Computed values

non-crystalline In–Ga–Zn oxide with [In]:[Ga]:[Zn] = 2:1:1, O atom (bonded to 3 In and 1 Ga; 3.80 Å from the defect) at an O vacancy holding one H (charge +1; as H on metal; the missing O was bonded to 3 In and 1 Zn; nearest metals In at 1.9 Å, In at 2.2 Å, In at 2.3 Å, Ga at 3.5 Å and Zn at 3.5 Å)
functional: r²SCAN
remark: such values missed their lab check; a learned potential made the glass; includes a lasting rearrangement of the glass
oxygen-17 quadrupolar coupling C_Q: -1.28 MHz
EFG tensor asymmetry: 0.80